Computed values

According to AMSET (r²SCAN's bands fitted to HSE06's, with spin-orbit coupling), Li2BaGeSe4 (I-42m) (temperature: 300, bands: hse06, carriers: holes, doping: 19) has a S (AMSET, p = 10¹⁹ cm⁻³, T = 300 K) of 257 μV/K, an AMSET-calculated p-type power factor maximized over carrier concentration at 300 K of 5.4 μW/(cm K²), a doping-optimised p-type AMSET power factor along the most favourable axis at 300 K of 6.3 μW/(cm K²), a p-type power factor anisotropy at 300 K (AMSET, best-axis peak over worst-axis value at the same doping) of 1.8 and a peak p-type ZT at 300 K with an assumed lattice thermal conductivity of 0.14.